Calculated properties

## rhodium (Rh) [Fm-3m], (111) cleavage through a layer of substitutional Ru on Rh sites, Γ_Ru = 4.0 nm⁻² (1 per 4 primitive 2D cells), cell charge q = 0, cleaved between atomic planes spaced by 2.19 Å
r2SCAN results
remark: may be of another magnetic state; r2SCAN probably overstates the clean faces' magnetism
normal traction Tn at rigid opening δ = 0.25 Å: 30.7 GPa
normal traction Tn at rigid opening δ = 0.45 Å: 36.0 GPa
normal traction Tn at rigid opening δ = 0.65 Å: 34.0 GPa
normal traction Tn at rigid opening δ = 0.9 Å: 27.8 GPa
normal traction Tn at rigid opening δ = 1.4 Å: 15.6 GPa
normal traction Tn at rigid opening δ = 2.2 Å: 5.06 GPa

## ruthenium dioxide (RuO2) [P4_2/mnm], brittle cleavage parallel to the (100) crystallographic plane, rutile structure, cleaved between atomic layers 0.50 Å apart, both surfaces O-terminated
r2SCAN results
remark: alternating moments, which are left out, would lower it
normal traction Tn at rigid opening δ = 0.15 Å: 22.3 GPa
normal traction Tn at rigid opening δ = 0.3 Å: 33.7 GPa
normal traction Tn at rigid opening δ = 0.45 Å: 37.3 GPa
normal traction Tn at rigid opening δ = 0.6 Å: 36.1 GPa
normal traction Tn at rigid opening δ = 0.8 Å: 30.7 GPa
normal traction Tn at rigid opening δ = 1.05 Å: 22.2 GPa